{"formula": "SiGeN2O", "sg": "P21", "xc": "GGA-PBEsol", "remark": "doubtful: it includes the strain energy of another functional's geometry", "mixing energy relative to Si2N2O and Ge2N2O in the Cmc21 structure [meV atom⁻¹]": 2.285}